Calculated properties

r²SCAN+rVV10 predicts that a surface Ir atom (bonded to 9 Ir, and to C of the adsorbate; 1.0 Å below the adsorbate-free surface's top heavy atom) beside intact adsorbed CF2 on 0.25 ML O(fcc)/Ir(111)-(2×2) (coverage 0.98 per nm²) (remark: at best metastable, as a reacted form is lower) has an Ir-Ir bond length (min) of 2.72 Å, a length of the longest iridium–iridium bond of 2.88 Å and an Ir(surface)-C(adsorbate) bond distance of 1.87 Å.